We ran HISS on Zr2Mo3Ir (R-3m, rhombohedral) and found that its average DOS within approximately ±0.2 eV of the Fermi level is 0.577 states/eV per atom.
When V3Ru2Ir (C2/m, monoclinic) is calculated with HSE06, the ΔH_f is -0.38 eV atom⁻¹.